Computed values

## amorphous HfO2 with 6.7 OH per nm², reaction Hf(NO3)4 → Hf(NO3)3* + NO3* at a full inhibitor layer of (dimethylamino)trimethylsilane (bound by SiMe3(NMe2) + H* → SiC3H9* + C2H7N; 2.5 per nm²), less one molecule per cell,, 1.19 nm² cell, gas at 10 Pa
transition-state theory on optB88-vdW//r²SCAN+rVV10 results
remark: not checked against measurements; one patch of a glass that a learned potential made; with estimated vibrations
Arrhenius parameter Ea for the rate constant from the adsorbed state at 250 °C: 0.32 eV
base-10 logarithm of the unimolecular rate constant from the adsorbed state in s⁻¹ at 250 °C: 10.0
log10 of the backward rate constant (s⁻¹) at 250 °C: 8.9
lg(rf / s⁻¹) per site, reverse reaction excluded, T = 250 °C: 4.0